DFT results

| formula | space group | functional | remark | ΔH_mix relative to Al5P2As3 (Imm2) and Ga5P2As3 (Imm2) [meV/atom] |
|---|---|---|---|---|
| Al4GaP2As3 | Cm | r²SCAN+D3(BJ) | doubtful: it includes the strain energy of another functional's geometry | -0.381 |